DFT results

PBEsol + Boltzmann transport with a constant relaxation time gives tetragonal PdNa2H2 (space group I4/mmm, #139) (r2SCAN structure) (remark: the same calculation in r2SCAN missed its lab check on Hall coefficients for a constant mean free path; so anisotropic that a polycrystal's value can lie far from the mean) an ordinary low-field Hall coefficient RH for B ∥ a at 295 K (negative for electrons) of -29.3 ×10⁻¹⁰ m³/C, an initial slope dρ_H/dB of the ordinary Hall resistivity at 295 K for B ∥ c (negative if electron-like) of -9.89 ×10⁻¹⁰ m³/C and an orientationally averaged weak-field ordinary Hall coefficient at 295 K of -22.8 ×10⁻¹⁰ m³/C.
r2SCAN + spin-orbit coupling + Boltzmann transport with a constant mean free path predicts that LaNiP (space group P63/mmc) (r2SCAN structure) (remark: the same calculation in r2SCAN missed its lab check; so anisotropic that a polycrystal's value can lie far from the mean) has an ordinary low-field Hall coefficient RH for B ∥ a at 295 K (negative for electrons) of 1.75 ×10⁻¹⁰ m³/C, an initial slope dρ_H/dB of the ordinary Hall resistivity at 295 K for B ∥ c (negative if electron-like) of -0.277 ×10⁻¹⁰ m³/C and an orientationally averaged weak-field ordinary Hall coefficient at 295 K of 1.07 ×10⁻¹⁰ m³/C.
r2SCAN + spin-orbit coupling + Boltzmann transport with a constant relaxation time gives tetragonal ZnPd5Se (space group P4/mmm, #123) (r2SCAN structure) (remark: the same calculation in r2SCAN missed its lab check on Hall coefficients for a constant mean free path; a component's sign depends on the scattering that is assumed) an ordinary low-field Hall coefficient RH for B ∥ a at 295 K (negative for electrons) of 4.96 ×10⁻¹⁰ m³/C, an initial slope dρ_H/dB of the ordinary Hall resistivity at 295 K for B ∥ c (negative if electron-like) of 1.99 ×10⁻¹⁰ m³/C and an orientationally averaged weak-field ordinary Hall coefficient at 295 K of 3.97 ×10⁻¹⁰ m³/C.
PBEsol + Boltzmann transport with a constant mean free path gives tetragonal Rh3P2 (space group P-4m2, #115) (r2SCAN structure) (remark: the same calculation in r2SCAN missed its lab check; the lattice has imaginary phonons at 295 K in one or more functionals) an ordinary low-field Hall coefficient RH for B ∥ a at 295 K (negative for electrons) of 1.18 ×10⁻¹⁰ m³/C, an initial slope dρ_H/dB of the ordinary Hall resistivity at 295 K for B ∥ c (negative if electron-like) of 0.080 ×10⁻¹⁰ m³/C and an orientationally averaged weak-field ordinary Hall coefficient at 295 K of 0.812 ×10⁻¹⁰ m³/C.